DFT results

Crystal & Symmetry & Case & Method & Result \\
\hline
Sn3Se4 & C2/m & (001) surface, 18.6 Å film & HISS & electron work function 5.29 eV \\
BaMg₂AgGa & I4mm, No. 107 & Rb_Ba center, 1 in 5 & DFT-r2SCAN & cell length a 4.809 Å; c 11.40 Å; mean dopant-site bond length (CN = 16) 3.697 Å; ΔV_atom/V_atom 0.427 % \\
Ta₆Mo & I4/mmm, No. 139 & Nb_Ta center (site 2 of 3), 1 in 30 & DFT-PBEsol & substitutional energy -0.03 eV \\
Na2H4AlO4Cl & P4/nmm & neutral Cl vacancy, 48-atom cell & PBEsol+D3(BJ) & net spin magnetic moment per cell 0.997 Bohr magnetons; largest single-site spin moment (m_max) 0.026 Bohr magnetons \\